| Crystal | Space group | Functional | Bulk modulus [GPa] |
|---|---|---|---|
| Ba2TmCu3O6 | P4/mmm, no. 123 | r2SCAN | 107 |
| SrPtTeO6 | P312, no. 149 | r2SCAN | 108 |
| ScP3O9 | Cc | r2SCAN | 47 |
| BiGaTe | Pm | r2SCAN+rVV10 | 22 |
| Er2Mg | I4/mmm, no. 139 | r2SCAN | 44 |
| MgNb4Rh5 | P4/mmm, no. 123 | r2SCAN | 200 |
| Zr4CoNiAs2 | Pm, no. 6 | r2SCAN | 145 |
| Mn2FeAlO6 | P1, no. 1 | r2SCAN+U | 199 |
| Tl2SnO3 | Pnma, no. 62 | r2SCAN | 45 |
| Ti2Ni9As | P4/mmm, no. 123 | r2SCAN | 210 |
| Bi2Sn3Te6 | R-3m | r2SCAN+rVV10 | 36 |
| C11H14Cl2O | P21 | r2SCAN+rVV10 | 11 |
| Cs2PBr5 | I4mm, no. 107 | r2SCAN+rVV10 | 13 |
| TiTeSe | P3m1, no. 156 | r2SCAN+rVV10 | 33 |
| C2H9GeNO | Pnma | r2SCAN+rVV10 | 8 |
| LaAgZn | Imm2 | r2SCAN | 60 |
| Y5SiBi4 | I4/m, no. 87 | r2SCAN+rVV10 | 62 |
| BaIr4Sn6 | I-42m, no. 121 | r2SCAN | 123 |
| CaYAu2 | P4/mmm, no. 123 | r2SCAN | 67 |
| LaNi3Al2 | P6/mmm, no. 191 | r2SCAN | 121 |
| BaMg2O3 | Immm | r2SCAN | 117 |
| strontium magnesium molybdenum oxide (Sr2MgMoO6) | Fm-3m, no. 225 | r2SCAN | 144 |
| C20H14CuN10O14S4 | P-1, no. 2 | r2SCAN+rVV10 | 14 |
| parakeldyshite (Na2ZrSi2O7) | - | r2SCAN | 59 |